Calculated properties

[transition-state theory on rev-vdW-DF2//r2SCAN+rVV10] a-WO3 surface (4.1 OH nm⁻²) representing the native oxide of tungsten, reaction O-H* + Hf(NMe2)4 → O-Hf(NMe2)3* + HNMe2 (Hf(NMe2)4 = tetrakis(dimethylamido)hafnium) at a full inhibitor layer of acetic acid (bound by AcOH + OH* → C2H3O2* + H2O; 3.4 per nm²), less one molecule per cell,, 1.46 nm² slab cell, gas phase at 10 Pa (remark: not checked against measurements; from a constrained structure, not a true saddle; may be too low, as electrons probably enter the slab's coarsely sampled conduction band; one patch of a glass that a learned potential made; the constraint may raise the top; with estimated vibrations): Arrhenius activation energy of the reaction from the adsorbed state at 250 °C = 0.77 eV, log10 of the surface reaction rate constant relative to the adsorbed state, k in s⁻¹, T = 250 °C = 5.8, lg(k_rev/s⁻¹), T = 250 °C = 3.6, log10 of the reaction probability per surface collision at 250 °C = -5.3
[transition-state theory on optB88-vdW//r2SCAN+rVV10] Co(0001), with a full layer of H in fcc hollows, reaction SiMe3(NMe2) → C5H14NSi* + H* (by C-H scission; SiMe3(NMe2) = (dimethylamino)trimethylsilane), 0.84 nm² cell, gas at 10 Pa (remark: r2SCAN+rVV10 missed its lab check on sticking probabilities; another reaction may be faster): Arrhenius activation energy of the reaction from the adsorbed state at 250 °C = 1.90 eV, log10 of the surface reaction rate constant relative to the adsorbed state, k in s⁻¹, T = 250 °C = -5.6, log10 of the reaction probability per surface collision at 250 °C = -15.9
[transition-state theory on r2SCAN+rVV10] bare ruthenium(0001), reaction Ru(EtCp)2 → C14H17Ru* + H* (by C-H scission; Ru(EtCp)2 = bis(ethylcyclopentadienyl)ruthenium) at a full inhibitor layer of aniline (bound by aniline → C6H6N* + ½ H2; 1.9 per nm²), less one molecule per cell,, 1.57 nm² slab cell, gas phase at 10 Pa (remark: not checked against measurements; with estimated vibrations): Arrhenius activation energy of the reaction from the adsorbed state at 250 °C = 0.36 eV, log10 of the pre-exponential factor for the reaction from the adsorbed state in s⁻¹ at 250 °C = 13.1, log10 of the surface reaction rate constant relative to the adsorbed state, k in s⁻¹, T = 250 °C = 9.6, lg(k_rev/s⁻¹), T = 250 °C = 6.2, log10 of the reaction probability per surface collision at 250 °C = 0.0
[transition-state theory on optB88-vdW//r2SCAN+rVV10] clean (100) surface of TiN, reaction [C4H10N]* + MoCl5 → Cl* + [C4H10N]MoCl4 at a full inhibitor layer of butylamine (bound by BuNH2 → C4H10N* + ½ H2; 5.6 per nm²), 1.78 nm² slab cell, gas phase at 10 Pa (remark: not checked against measurements; from a constrained structure, not a true saddle; the adsorbed precursor is ionized, so this holds only at about one per cell; the top may be a constrained point on the way into the layer; with estimated vibrations): Arrhenius activation energy of the reaction from the adsorbed state at 400 °C = 0.93 eV, log10 of the surface reaction rate constant relative to the adsorbed state, k in s⁻¹, T = 400 °C = 5.2
[transition-state theory on ωB97M-V//r2SCAN+rVV10] model SiOCH: methylated a-SiO2, 2.8 Si-CH3 nm⁻², 1.4 OH nm⁻², reaction O-H* + Ru(EtCp)2 → O-Ru(EtCp)* + EtCpH (Ru(EtCp)2 = bis(ethylcyclopentadienyl)ruthenium) at a full inhibitor layer of pivalic acid (bound by tBuCOOH + OH* → C5H9O2* + H2O; 0.7 per nm²), 1.45 nm² slab cell, gas phase at 10 Pa (remark: not checked against measurements; one patch of a glass that a learned potential made; the slab may have a lower form; with estimated vibrations): Arrhenius activation energy of the reaction from the adsorbed state at 250 °C = 2.73 eV, log10 of the surface reaction rate constant relative to the adsorbed state, k in s⁻¹, T = 250 °C = -13.1, lg(k_rev/s⁻¹), T = 250 °C = 6.7, Arrhenius desorption energy E_des of the gaseous product, T = 250 °C = 1.13 eV, decadic logarithm of the rate constant for release of the gaseous product from the surface in s⁻¹ at 250 °C = 8.3, log10 of the reaction probability per surface collision at 250 °C = -24.2
[transition-state theory on rev-vdW-DF2//r2SCAN+rVV10] β-Si3N4(0001) surface terminated with 6.0 OH nm⁻² and 6.0 NH nm⁻², reaction O-H* + MoO2(acac)2 → O-MoO2(acac)* + Hacac (MoO2(acac)2 = bis(acetylacetonato)dioxomolybdenum), 1.50 nm² slab cell, gas phase at 10 Pa (remark: this method missed its lab check on sticking probabilities; the slab has a lower form): Arrhenius activation energy of the reaction from the adsorbed state at 250 °C = 0.70 eV, log10 of the surface reaction rate constant relative to the adsorbed state, k in s⁻¹, T = 250 °C = 5.8, lg(k_rev/s⁻¹), T = 250 °C = 9.0, log10 of the reaction probability per surface collision at 250 °C = -3.0
[transition-state theory on optB88-vdW//r2SCAN+rVV10] amorphous HfO2 with 6.7 OH/nm², reaction O-H* + Hf(NMe2)4 → O-Hf(NMe2)3* + HNMe2 (Hf(NMe2)4 = tetrakis(dimethylamido)hafnium) at a full inhibitor layer of iodoethane (bound by EtI → C2H5* + I*; 1.7 per nm²), less one molecule per cell,, 1.19 nm² slab cell, gas phase at 10 Pa (remark: not checked against measurements; one patch of a glass that a learned potential made; other bonds change too; with estimated vibrations): Arrhenius activation energy of the reaction from the adsorbed state at 250 °C = 0.43 eV, log10 of the surface reaction rate constant relative to the adsorbed state, k in s⁻¹, T = 250 °C = 9.0, lg(k_rev/s⁻¹), T = 250 °C = 5.5, log10 of the reaction probability per surface collision at 250 °C = 0.0
[transition-state theory on r2SCAN+rVV10] bare molybdenum(110), reaction MoCl5 → MoCl4* + Cl* at a full inhibitor layer of butanoic acid (bound by nPrCOOH → C4H7O* + O* + ½ H2; 3.9 per nm²), 1.54 nm² slab cell, gas phase at 10 Pa (remark: not checked against measurements; from a constrained structure, not a true saddle; the adsorbed precursor is ionized, so this holds only at about one per cell; the inhibitors move aside, over an unknown barrier; the top may be a constrained point on the way into the layer; with estimated vibrations): Arrhenius activation energy of the reaction from the adsorbed state at 400 °C = 0.04 eV, log10 of the pre-exponential factor for the reaction from the adsorbed state in s⁻¹ at 400 °C = 12.4, log10 of the surface reaction rate constant relative to the adsorbed state, k in s⁻¹, T = 400 °C = 12.0, log10(forward TOF / s⁻¹) at 400 °C, without the back reaction = 4.1
[transition-state theory on ωB97M-V//r2SCAN+rVV10] amorphous Al2O3 slab terminated by 7.2 F per nm², reaction F* + aniline → NHPh* + HF, 1.11 nm² slab cell, gas phase at 10 Pa (remark: r2SCAN+rVV10 missed its lab check on sticking probabilities; includes a rearrangement of the surface; one patch of a glass that a learned potential made; the slab has a lower form): Arrhenius activation energy of the reaction from the adsorbed state at 250 °C = 2.24 eV, log10 of the surface reaction rate constant relative to the adsorbed state, k in s⁻¹, T = 250 °C = -8.6
[transition-state theory on r2SCAN+rVV10] bare copper(111), reaction RuO4 → RuO3* + O* at a full inhibitor layer of 1,3-dimethylimidazol-2-ylidene (bound by IMe → C5H7N2* + ½ H2; 3.4 per nm²), 1.48 nm² slab cell, gas phase at 10 Pa (remark: not checked against measurements; the inhibitors move aside, over an unknown barrier; with estimated vibrations): Arrhenius activation energy of the reaction from the adsorbed state at 250 °C = 0.91 eV, log10 of the pre-exponential factor for the reaction from the adsorbed state in s⁻¹ at 250 °C = 13.2, log10 of the surface reaction rate constant relative to the adsorbed state, k in s⁻¹, T = 250 °C = 4.4, lg(k_rev/s⁻¹), T = 250 °C = 6.0, log10(forward TOF / s⁻¹) at 250 °C, without the back reaction = 4.0
[transition-state theory on rev-vdW-DF2//r2SCAN+rVV10] bare W(110), reaction Hf(NMe2)4 → C8H23HfN4* + H* (by C-H scission; Hf(NMe2)4 = tetrakis(dimethylamido)hafnium) at a full inhibitor layer of benzenethiol (bound by PhSH → C6H5* + S* + ½ H2; 2.0 per nm²), 1.48 nm² cell, gas at 10 Pa (remark: not checked against measurements; an unconfirmed saddle; with estimated vibrations): Arrhenius activation energy of the reaction from the adsorbed state at 250 °C = 0.41 eV, log10 of the surface reaction rate constant relative to the adsorbed state, k in s⁻¹, T = 250 °C = 4.5, log10 of the reaction probability per surface collision at 250 °C = -7.4
[transition-state theory on optB88-vdW//r2SCAN+rVV10] hydroxylated monoclinic ZrO2(-111), with 4.5 bridging OH per nm², reaction O-H* + Ru(EtCp)2 → O-Ru(EtCp)* + EtCpH (Ru(EtCp)2 = bis(ethylcyclopentadienyl)ruthenium) at a full inhibitor layer of 3-hexyne (bound by hexyne + H* → C6H11*; 3.0 per nm²), less one molecule per cell,, 1.33 nm² cell, gas at 10 Pa (remark: not checked against measurements; the reference layer relaxed to a lower form; with estimated vibrations): Arrhenius activation energy of the reaction from the adsorbed state at 250 °C = 1.80 eV, log10 of the surface reaction rate constant relative to the adsorbed state, k in s⁻¹, T = 250 °C = -4.8, lg(k_rev/s⁻¹), T = 250 °C = 12.6, Arrhenius desorption energy E_des of the gaseous product, T = 250 °C = 1.06 eV, decadic logarithm of the rate constant for release of the gaseous product from the surface in s⁻¹ at 250 °C = 9.8, log10 of the reaction probability per surface collision at 250 °C = -17.7
[transition-state theory on optB88-vdW//r2SCAN+rVV10] H-capped silicon (100)-(2×1) surface, one H on each atom of the dimers, reaction Si-H* + Ru(cymene)(chd) → Si-Ru(cymene)(chd·H)* (Ru(cymene)(chd) = (1,3-cyclohexadiene)(p-cymene)ruthenium), 1.18 nm² slab cell, gas phase at 10 Pa (remark: r2SCAN+rVV10 missed its lab check on sticking probabilities; a lower path may exist; crowded by its periodic images; the saddle covers only part of the step; with estimated vibrations): Arrhenius activation energy of the reaction from the adsorbed state at 250 °C = 1.38 eV, log10 of the surface reaction rate constant relative to the adsorbed state, k in s⁻¹, T = 250 °C = 0.1, log10(forward TOF / s⁻¹) at 250 °C, without the back reaction = -5.2